amorphous 2:1:3 indium-gallium-zinc oxide, O atom (bonded to 1 Ga and 3 Zn at 1.96 to 2.03 Å), pristine, quenched model 3 by HSE06 on r²SCAN geometries (remark: such values missed their lab check; a learned potential made the glass) -> quadrupole coupling C_Q of ¹⁷O 1.42 MHz
amorphous In-Zn oxide (In:Zn = 1:1), O atom (bonded to 3 In and 1 Zn; 3.17 Å from the defect) at an O vacancy holding two H (charge +2; as one H on metal and a hydroxyl; the missing O was bonded to 3 In and 1 Zn; nearest metals Zn at 1.8 Å, In at 2.2 Å, In at 2.3 Å, In at 2.8 Å and In at 3.0 Å) by LAK on r²SCAN geometries (remark: such values missed their lab check; a learned potential made the glass; the sign means little, as η is near 1) -> quadrupole coupling C_Q of ¹⁷O 1.87 MHz
In-Ga-O in the amorphous phase (In:Ga at. ratio 1:5), O atom (bonded to 1 In and 2 Ga at 1.80 to 2.07 Å), pristine, quenched model 8 by HSE06 on r²SCAN geometries (remark: such values missed their lab check; a learned potential made the glass) -> quadrupole coupling C_Q of ¹⁷O 5.19 MHz
amorphous 2:3:1 indium-gallium-zinc oxide, O atom (bonded to 1 In and 2 Ga at 1.87 to 2.14 Å), pristine, quenched model 5 by HSE06 on r²SCAN geometries (remark: such values missed their lab check; a learned potential made the glass) -> quadrupole coupling C_Q of ¹⁷O 5.11 MHz
amorphous In-Ga-Zn oxide (In:Ga:Zn = 1:4:1), O atom (bonded to 1 In and 2 Ga; 1.81 Å from the defect) at interstitial H (charge -1; as a hydroxyl; nearest metals Zn at 2.4 Å, Ga at 2.5 Å, Zn at 2.6 Å, Ga at 2.6 Å and In at 3.1 Å) by r²SCAN (remark: such values missed their lab check; a learned potential made the glass; metals trap two of the electrons, and in HSE06 such forms are almost never as stable as charge +1; includes a lasting rearrangement of the glass) -> quadrupole coupling C_Q of ¹⁷O -3.60 MHz, field-gradient asymmetry η 0.89
Ga-Zn-O in the amorphous phase (Ga:Zn at. ratio 1:5), O atom (bonded to 4 Zn; 3.44 Å from the defect) at an O vacancy holding two H (charge +2; as one H on metal and a hydroxyl; the missing O was bonded to 4 Zn; nearest metals Zn at 1.9 Å, Zn at 2.0 Å, Zn at 2.4 Å, Zn at 2.7 Å and Zn at 3.5 Å) by r²SCAN (remark: such values missed their lab check; a learned potential made the glass) -> quadrupole coupling C_Q of ¹⁷O -2.56 MHz, field-gradient asymmetry η 0.39
In-Ga-O in the amorphous phase (In:Ga at. ratio 1:2), O atom (bonded to 1 In and 2 Ga; 2.75 Å from the defect) at interstitial H (charge +1; as a hydroxyl; nearest metals Ga at 2.4 Å, In at 2.6 Å, In at 2.7 Å, In at 3.0 Å and Ga at 3.1 Å) by LAK on r²SCAN geometries (remark: such values missed their lab check; a learned potential made the glass) -> quadrupole coupling C_Q of ¹⁷O 5.86 MHz
amorphous 1:3:2 indium-gallium-zinc oxide, O atom (bonded to 2 Ga and 1 Zn at 1.83 to 1.92 Å) (the lower in coupling of 2 such), pristine, quenched model 8 by r²SCAN (remark: such values missed their lab check; a learned potential made the glass) -> quadrupole coupling C_Q of ¹⁷O 5.47 MHz, field-gradient asymmetry η 0.50
In-Zn-O in the amorphous phase (In:Zn at. ratio 2:1), O atom (bonded to 3 In and 1 Zn at 1.98 to 2.30 Å) (the lower in coupling of 2 such), pristine, quenched model 6 by HSE06 on r²SCAN geometries (remark: such values missed their lab check; a learned potential made the glass) -> quadrupole coupling C_Q of ¹⁷O 1.62 MHz
amorphous Ga-Zn oxide (Ga:Zn = 2:1), O atom (bonded to 2 Ga and 1 Zn; 3.63 Å from the defect) at interstitial H (charge -1; as a hydroxyl; nearest metals Ga at 2.4 Å, Zn at 2.4 Å, Zn at 2.5 Å, Ga at 3.0 Å and Ga at 3.4 Å) by LAK on r²SCAN geometries (remark: such values missed their lab check; a learned potential made the glass; metals trap two of the electrons; includes a lasting rearrangement of the glass) -> quadrupole coupling C_Q of ¹⁷O 4.94 MHz
amorphous 1:3:6 indium-gallium-zinc oxide, O atom (bonded to 1 Ga and 2 Zn; 2.94 Å from the defect) at an O vacancy (charge 0; the missing O was bonded to 2 Ga and 1 Zn; nearest metals Ga at 1.0 Å, Ga at 2.0 Å, Zn at 2.4 Å, Zn at 3.1 Å and Zn at 3.6 Å) by r²SCAN (remark: such values missed their lab check; a learned potential made the glass) -> quadrupole coupling C_Q of ¹⁷O 4.67 MHz, field-gradient asymmetry η 0.58
In-Ga-O in the amorphous phase (In:Ga at. ratio 2:1), O atom (bonded to 2 In and 2 Ga; 3.20 Å from the defect) at an O vacancy holding two H (charge 0; as two H on metals; the missing O was bonded to 2 In and 2 Ga; nearest metals In at 1.9 Å, Ga at 2.1 Å, In at 2.1 Å, Ga at 2.9 Å and Ga at 3.4 Å) by LAK on r²SCAN geometries (remark: such values missed their lab check; a learned potential made the glass; includes a lasting rearrangement of the glass) -> quadrupole coupling C_Q of ¹⁷O -2.79 MHz